barium molybdate (112)/lanthanum niobate (010) heterojunction / r²SCAN+rVV10 with HSE06 band edges / valence band discontinuity ΔEv (positive if higher in BaMoO4): -0.517 eV / conduction band discontinuity ΔEc (positive if higher in BaMoO4): -0.253 eV
calcium cyanamide (01-12)/Ca3GeO (121) heterojunction, lattice match 2 / r²SCAN+rVV10 with HSE06 band edges / valence band discontinuity ΔEv (positive if higher in CaCN2): -3.80 eV / conduction band discontinuity ΔEc (positive if higher in CaCN2): 0.445 eV
Zr5Al3C (10-11) on a TiRu (110) substrate / r²SCAN+rVV10 / W_sep: 3.67 J/m² / minimum distance across the interface d_min: 2.06 Å / interfacial contact potential: -1.15 eV
BaCu2O2 (001) on a thorium oxysulfide (001) substrate / r²SCAN+rVV10 / W_sep: 0.963 J/m² / minimum distance across the interface d_min: 2.16 Å / interface dipole potential: -1.45 eV
bismuth oxychloride/platinum diselenide vdW heterojunction / r²SCAN+rVV10 / Eb: 12.3 meV/Å² / separation between the two sheets: 3.38 Å / interface dipole energy: -0.0694 eV
SrFI on In2Se3-tet / HSE06 with r²SCAN's spin-orbit shift / computed bandgap of In2Se3-tet: 1.50 eV / computed bandgap of SrFI: 5.42 eV
Pm-3m Ni3Si(100) on Pm-3m ScPt3(100), fit 3 / r²SCAN+rVV10 / W_sep: 4.26 J/m² / minimum distance across the interface d_min: 2.42 Å / interfacial contact potential: 0.336 eV
indium niobate (110)/cubic zinc sulfide (110) heterojunction / r²SCAN+rVV10 with HSE06 band edges / valence band discontinuity ΔEv (positive if higher in InNbO4): -1.89 eV / conduction band discontinuity ΔEc (positive if higher in InNbO4): -0.424 eV
Fm-3m Pt(100) on P213 FeSi(100) / r²SCAN+rVV10 (remark: this method failed a lab check: work of separation) / W_sep: 4.78 J/m²
KHgF3 (100) covered by nickel monosilicide (001) / r²SCAN+rVV10 with HSE06 band edges (remark: this method failed a lab check: a barrier's change between two metals on one substrate) / Schottky barrier to the conduction band: -0.0724 eV / Schottky barrier to the valence band: 2.24 eV
bismuth oxysulfide (021) covered by platinum (110) / r²SCAN+rVV10 with HSE06 band edges (remark: this method failed a lab check: a barrier's change between two metals on one substrate) / Schottky barrier to the conduction band: 0.115 eV / Schottky barrier to the valence band: 1.22 eV
pentatitanium trisilicide (0001) on an yttrium niobate (22-1) substrate / r²SCAN+rVV10 / minimum distance across the interface d_min: 1.90 Å / interface dipole potential: -0.983 eV
HgCdTe2 (100) [zincblende (110)]/rhombohedral alumina (01-12) heterojunction / r²SCAN+rVV10 with HSE06 band edges / valence band discontinuity ΔEv (positive if higher in HgCdTe2): 3.18 eV / conduction band discontinuity ΔEc (positive if higher in HgCdTe2): -4.58 eV
P4132 Mo3Al2C(110) on R-3m LiPb(01-12) / r²SCAN+rVV10 / W_sep: 1.95 J/m² / minimum distance across the interface d_min: 2.62 Å / interfacial contact potential: 0.380 eV
iron diphosphide (010)/cubic zirconia (110) heterojunction / r²SCAN+rVV10 with HSE06 band edges / valence band discontinuity ΔEv (positive if higher in FeP2): 2.55 eV / conduction band discontinuity ΔEc (positive if higher in FeP2): -0.829 eV
Pm-3m LuMg(100) on Fm-3m Cu(100), fit 2 / r²SCAN+rVV10 / W_sep: 2.97 J/m² / minimum distance across the interface d_min: 2.55 Å / interfacial contact potential: -1.35 eV
ferroelectric orthorhombic zirconia (100) covered by zirconium carbide (100) / r²SCAN+rVV10 with HSE06 band edges (remark: this method failed a lab check: a barrier's change between two metals on one substrate) / Schottky barrier to the conduction band: 2.04 eV / Schottky barrier to the valence band: 3.46 eV
Pm-3m NiAl(110) on Pca21 ZrO2(100), fit 2 / r²SCAN+rVV10 / minimum distance across the interface d_min: 1.82 Å / interface dipole potential: 0.686 eV
ruthenium (0001) on an antimony triiodide (0001) substrate / r²SCAN+rVV10 (remark: this method failed a lab check: work of separation) / W_sep: 1.50 J/m²
I41/amd ThSiO4(110) on R-3m AgInO2(01-12) / r²SCAN+rVV10 / W_sep: 1.12 J/m² / minimum distance across the interface d_min: 2.16 Å / interface dipole potential: 0.0686 eV
magnesium aluminate (001) (spinel type) covered by tin (100) / r²SCAN+rVV10 with HSE06 band edges / Schottky barrier to the conduction band: 3.40 eV
neodymium scandate (001)/copper indium sulfide (110) heterojunction, lattice match 2 / r²SCAN+rVV10 with HSE06 band edges (remark: 4f levels left out) / valence band discontinuity ΔEv (positive if higher in NdScO3): -1.87 eV / conduction band discontinuity ΔEc (positive if higher in NdScO3): 3.06 eV
Mn2Au (001) on a MgAl2Se4 (0001) substrate, lattice match 2 / r²SCAN+rVV10 (remark: this method failed a lab check: work of separation) / W_sep: 0.519 J/m²
monolayer SnSe2 on Zn(0001) / r²SCAN+rVV10 with HSE06 band edges (remark: this method failed a lab check: a barrier's change between two contacts, against spectra) / Schottky barrier to the conduction band: 0.0437 eV / Schottky barrier to the valence band: 1.39 eV